Computed values

Task: estimate the r²SCAN result for Ir₅Nb₄W (P4/mmm).
Answer: mean interband ε″ (800–2500 nm) 18

Q: What does r²SCAN give for BaAu5Ge2 (Immm)?
A: The mean interband ε″ (800–2500 nm) is 25.

Task: estimate the r²SCAN result for As₂Ca₆NO (P4/mmm).
Answer: mean interband ε″ (800–2500 nm) 5.5

Q: What does r²SCAN+rVV10 give for RbLuCuTe3 (Cmcm)?
A: The mean interband ε″ (800–2500 nm) is 6.4.

Task: estimate the r²SCAN result for InMg₃Sc₄ (R-3m).
Answer: mean interband ε″ (800–2500 nm) 24

Task: estimate the r²SCAN result for Sc3Pd5 (Cmmm).
Answer: mean interband ε″ (800–2500 nm) 35

Q: What does r²SCAN give for NNbTi₄ (C2/c)?
A: The mean interband ε″ (800–2500 nm) is 49.

Q: What does r²SCAN give for AuCu₁₂Pt₃ (P4/mmm)?
A: The mean interband ε″ (800–2500 nm) is 34.

Q: What does r²SCAN give for IrMg₂Rh₂Zn₅ (P4/mbm)?
A: The mean interband ε″ (800–2500 nm) is 23.

Q: What does r²SCAN give for Ga₂N₂TaTi₃ (P3m1)?
A: The mean interband ε″ (800–2500 nm) is 31.

Q: What does r²SCAN give for Zr2Ir5Ga (Pbam)?
A: The mean interband ε″ (800–2500 nm) is 35.

Task: estimate the r²SCAN result for Sc8RuIr2 (C2/m).
Answer: mean interband ε″ (800–2500 nm) 24